formula  case  method  remark  ¹⁷O C_Q [MHz]
low-density a-InGaZnO4 (ρ = 4.75 g/cm³)  O atom (bonded to 1 In and 2 Zn; 3.03 Å from the defect) at interstitial H (charge -1; as a hydroxyl; nearest metals Ga at 2.3 Å, Zn at 2.5 Å, Ga at 2.7 Å, Ga at 2.8 Å and Zn at 3.0 Å)  LAK on r²SCAN geometries  such values missed their lab check; a learned potential made the glass; it may ionize in a larger cell; metals trap two of the electrons, and in HSE06 such forms are almost never as stable as charge +1; includes a lasting rearrangement of the glass  3.90